lime (CaO) by GGA-PBE → orientationally averaged effective hole mass (harmonic average) 0.865 mₑ
chalcopyrite-type LiPN2, at 20 GPa by GGA-PBEsol → orientationally averaged effective hole mass (harmonic average) 1.249 mₑ
zinc-blende InP [F-43m] by GGA-PBE → orientationally averaged effective hole mass (harmonic average) 0.100 mₑ; vs experiment: hole mass = 0.4 m_e (298 K)
HfNiGe [F-43m], -1.2% equibiaxial strain in (001) by LDA (VWN) → orientationally averaged effective hole mass (harmonic average) 0.535 mₑ